First-principles data

crystal  symmetry  system  method  remark  result
H-terminated Si(100)-(2×1), one H per surface dimer atom  -  reaction Hf(MeCp)2Me2 → Hf(MeCp)2Me* + Me* (opening one of the surface's Si-Si bonds; Hf(MeCp)2Me2 = dimethylbis(methylcyclopentadienyl)hafnium), 1.18 nm² periodic slab, gas held at 10 Pa  transition-state theory on optB88-vdW//r2SCAN+rVV10  r2SCAN+rVV10 missed its lab check on sticking probabilities; a lower path may exist; a structure isn't fully relaxed; crowded by its periodic images; the product can fall back, so it assumes a further step that takes 1 s; with estimated vibrations  log10 of the net rate per site in s⁻¹ at 150 °C, for this reaction in the absence of competing ones -15.2; log10 of the net rate per site in s⁻¹ at 250 °C, for this reaction in the absence of competing ones -12.7; log10 of the net rate per site in s⁻¹ at 350 °C, for this reaction in the absence of competing ones -11.3; log10 of the net rate per site in s⁻¹ at 450 °C, for this reaction in the absence of competing ones -11.6
m-zirconium dioxide  -  Fe_Zr defect, energetically preferred configuration in each charge state  r2SCAN meta-GGA  the spin is unsure; not checked against measurements  relaxation volume ΔV_rel of the 0 charge state -2.8 Å3
Si3N4  P63/m  β-Si3N4-type structure, in biaxial tension in (10-10), equal strains in the plane, free along its normal  r2SCAN meta-GGA  -  strain along the plane normal under 0.8% biaxial strain -0.6 %; strain along the plane normal under 2% biaxial strain -1.4 %; strain along the plane normal under 4% biaxial strain -2.8 %; strain along the plane normal under 6% biaxial strain -4.2 %; strain along the plane normal under 8% biaxial strain -5.6 %; strain along the plane normal under 10% biaxial strain -7.0 %
3C-gallium(III) phosphide  -  V_Ga–V_P complex, charge +1, spin 1/2, about Cs symmetry, nucleus: P with 3 Ga at 2.31 to 2.34 Å, 3.6 Å from the atom with the most spin, mean of 2 alike  r2SCAN on HSE06 geometries  the isotropic part lacks core polarization  isotropic hfcc a(³¹P) 141 MHz; axial hyperfine parameter b of phosphorus-31 (with A∥ = a + 2b) 20.2 MHz
Ru(0001) surface with a 1/4 ML p(2×2) oxygen adlayer in hcp hollow sites  -  C atom (in C6H14NSi; bonded to 3 H and C; one of 4 alike) of reacted SiH3(NiPr2) (split into C6H14NSi (on O and Ru) and 3 × H (on Ru)), adsorption density 0.99 nm⁻²  r2SCAN on r2SCAN+rVV10 geometries  other products may be lower; the hole is probably overscreened in this small cell  Bader atomic charge q(C) in the core-hole final state, hole charge counted -1.10 e; Bader electron gain ΔN of the adsorbate in response to core ionization (overestimates the transferred charge) 0.36
Br⁻ + TeBr₂⁺ ion-pair channel of gas-phase TeBr₃ under electron impact  -  -  PBE0-D3(BJ)//ωB97X-D3(BJ)  not checked against measurements  thermodynamic threshold energy at 0 K 6.49 eV
amorphous form of InGaZnO₄  -  O atom (neighbours Ga at 1.80 Å (which has 4 O), Ga at 1.92 Å (5 O), In at 2.05 Å (6 O); 3.41 Å from the defect) at an O vacancy (charge +2; the missing O was bonded to 2 Ga and 1 Zn; nearest metals Ga at 2.3 Å, Zn at 2.6 Å, Ga at 3.0 Å, Ga at 3.4 Å and Zn at 3.4 Å)  r2SCAN with a full core hole  such values missed their lab check; a learned potential made the glass  ΔE_onset (O K-edge XAS, relative to the same atom without the defect) -0.17 eV; shift of the intensity-weighted mean energy of the O K-edge absorption vs. the same atom with the defect absent 0.04 eV
reactant complex of the gas-phase oxidative addition Mo(CH2CHCH2)Cp(CO) + H2O → MoH(CH2CHCH2)Cp(OH)(CO)  -  spin singlet  ωB97X-D3(BJ)  -  S − ΣS(free reactants) at 298 K, 1 bar -146.5 J/(mol K); Hirshfeld partial charge summed over the first reactant's atoms -0.19 e
pristine (110) facet of Mo  -  ordered monolayer of the carboxylic acid C13H26O2 (R-COOH → RCOO* + ½ H2, R = dodecyl), surface density 4.09 molecules per nm², 2 in each cell  BEEF-vdW on rev-vdW-DF2 geometries  not checked against measurements  work function of the bare surface 4.80 eV
gas-phase F⁻ elimination from CHFCl₂⁻ (a complex of weakly interacting fragments) to form CHCl₂  -  -  ωB97M-V//ωB97X-D3(BJ)  not checked against measurements  ΔE_diss(0 K) 2.01 eV
AlN (wurtzite), Zn content 16.7% and Zr content 16.7% of cation sites  -  (0001)-oriented film at -3% biaxial strain, single Al₃₂Zn₈Zr₈N₄₈ special quasirandom structure  r2SCAN meta-GGA  not checked against measurements  static dielectric constant perpendicular to c at fixed strain 9.95; ε∥(0) for E ∥ c at fixed strain 12.68
pseudomorphic Co_2ML/Cu(100) surface  -  -  DFT (PBEsol)  the added element's arrangement is assumed  workfunction 4.62 eV